DFT results

Calculations on Sc6ZnHg2Al3 (space group Cmmm) with SOGGA yield a formation energy from the elements of -0.47 eV atom⁻¹. With r2SCAN+SOC, we obtain for ordered Rb0.5K1.5NaP (space group P3m1) an electron effective mass m* of 0.18 m_0. With DFT-r2SCAN, we obtain for ZrCo2P2 (space group P-3m1) (+3% uniaxial strain along [11-20]) a ⟨ε⊥⟩ of -0.891 %. With DFT (LDA), we obtain for LaMnSbO6 (space group P312) (-3% isotropic strain within the (10-10) plane) a magnetization M of 0.33 μB/atom. Calculations on Sr2PbO4 (space group I4/mmm) with DFT-r2SCAN yield a density of 6.532 g cm⁻³, a mean nearest-neighbor separation of 2.192 Å, a lattice parameter a of 4.239 Å, a c lattice constant of 12.63 Å and a mean bond length between the Pb site and its 6 nearest neighbours of 2.126 Å. With DFT-r2SCAN, we obtain for ordered Ga0.75Al0.25P0.5As0.5 (space group R3m) (+3% (11-20) biaxial strain, out-of-plane dimension fixed) (remark: doubtful) a low-frequency dielectric constant of 12.6. With SevenNet-0 (machine-learned potential), we obtain for Sr2Ge (space group Fm-3m) a lowest ω_opt(Γ) (< 0 if imaginary) of 92.49 cm-1. Calculations on ordered In0.2Ga0.6Al0.2Sb (space group R3m) with GAM yield a lowest ω_opt(Γ) (< 0 if imaginary) of 29.98 cm-1.